Compound & Symmetry & Case & Functional & Remark & Calculated band gap [eV] \\
\hline
NbS & I41md & - & rSCAN & - & 0.00 \\
Li2PdS2 & Cmc21 & - & DD-RSH-CAM & - & 1.87 \\
Ga2GeO5 & Cmcm & - & DFT (LDA) & - & 2.67 \\
Mg6SnAl & P4/mmm & on the lattice of Mg6GaAl & hybrid DFT (HSE06) & - & 0.00 \\
Ge2H6Zn & P21/c & - & revM06 & - & 4.73 \\
Sr3CaZr4O12 & P-42m & - & CAM-B3LYP & - & 8.52 \\
Li4H16As3PC4O12 & P1 & - & HSE06+D3 & - & 6.56 \\
MgHfN2 & P3m1 & - & hybrid DFT (HSE06) & - & 3.48 \\
Ge3Sn2S2Te3 & R3m & - & DFT (r2SCAN) & - & 0.26 \\
Y2CdS4 & Fd-3m & on the lattice of Sc2CdS4 & DFT (LDA) & - & 0.61 \\
Sn4Pb2S3Te3 & P3m1 & - & DFT (r2SCAN) & - & 0.18 \\
CeSn & I41/amd & - & HSE03 & - & 0.00 \\
Li3AuI4 & Amm2 & - & hybrid DFT (HSE06) & - & 2.71 \\
Ca5MgTe5S & Cm & -0.75% biaxial strain in the (100) plane & evGW0@r2SCAN & - & 3.11 \\
Ba2Bi2O7 & C2/m & -3.6% biaxial strain in the (010) plane, other dimensions held & hybrid DFT (HSE06) & - & 2.75 \\
CaMgZn2Se4 & Imm2 & - & GLLB-SC & doubtful: a label or description may not fit the structure that was computed & 3.00 \\
CoPd5 & R32 & -3% biaxial strain in the (0001) plane, other dimensions held & PBEsol+DMFT & - & 0.00 \\
RbCrS2 & C2/c & - & r2SCANh & - & 1.69 \\
Sc4PSeS2 & Imma & Imma order with 62% unlike pairs & BLYP & - & 0.00 \\
SrCaMg4Al4N8 & P1 & +1.5% biaxial strain in the (001) plane & DFT (PBEsol) & - & 2.20 \\
C5H4O3 & P21/c & at 6 GPa & optB88-vdW & - & 3.15 \\
CSe2 & Pbcn & - & r2SCAN+rVV10 & - & 2.21 \\
CS2 & Cmce & at 1.5 GPa & DD-r2SCANH & - & 4.78 \\
Zr2Ta3Cr & R-3m & +2.4% uniaxial strain along [1-100], other dimensions held & hybrid DFT (HSE06) & - & 0.00 \\
Nb2CoCuAl4 & R-3m & - & DFT (r2SCAN) & - & 0.00 \\
LiInGa4Se8 & P-42m & - & DFT (PBEsol) & - & 0.72 \\
LaSc4Ga5 & P4/mmm & - & DFT (PBEsol) & - & 0.00 \\
CaAuF5 & P-1 & - & hybrid DFT (HSE06) & - & 4.80 \\
BeZn2Se2Te & P3m1 & +1.5% biaxial strain in the (10-10) plane & hybrid DFT (HSE06) & - & 1.46 \\
p-chloranil (C6Cl4O2) & - & - & HSE06+D3 & - & 2.57 \\
LaNi3PtAl6 & Amm2 & - & hybrid DFT (HSE06) & - & 0.00 \\
Al2BN2As & P3m1 & - & HSEsol & - & 0.00 \\